Calculated properties

Task: estimate the r2SCAN result for a 2D sheet of 1T-TiSe₂ (No. 164) (3L).
Answer: density of states within about 0.2 eV of the Fermi level 0.227 states/eV per atom